{"formula": "Mn4Co8SnPb3", "sg": "#221", "xc": "PBEsol+DMFT", "maximum PM-phase persistent d-shell moment [Bohr magnetons]": 3.634, "largest unscreened (instantaneous) d-shell local moment [Bohr magnetons]": 3.765}